First-principles data

crystal & space group & case & functional & remark & result \\
\hline
Hf$_{3}$O$_{3}$N$_{2}$ & #8 & n-type carriers & r2SCAN with spin–orbit coupling & - & Seebeck coefficient at 300 K (doping 1e+18 per cm³) -589 μV/K; Seebeck coefficient at 300 K (doping 1e+19 per cm³) -391 μV/K; Seebeck coefficient at 300 K (doping 1e+20 per cm³) -199 μV/K; Seebeck coefficient at 300 K (doping 1e+21 per cm³) -42 μV/K \\
ordered In$_{0.5}$Al$_{0.5}$O & #166 & calculated at 600 K & r2SCAN meta-GGA & These force constants put the top of the spectrum at 704 cm⁻¹, where frozen waves give 798, so the fit is doubtful & cubic forces at classical thermal displacements percent of harmonic 19; four phonon percent of heat carrying phonons scattering 17; tunnelling percent of conductivity 2 \\
cubic perovskite GdAlO$_{3}$ & - & - & r2SCAN meta-GGA & has imaginary modes; without LO-TO splitting & highest zone-center phonon 760 cm⁻¹ \\
beta-Gd$_{2}$Mo$_{3}$O$_{12}$ & #113 & - & r2SCAN meta-GGA & has imaginary modes & most imaginary phonon frequency -41 cm-1; highest phonon frequency 1000 cm-1; highest longitudinal phonon frequency at gamma 998 cm-1 \\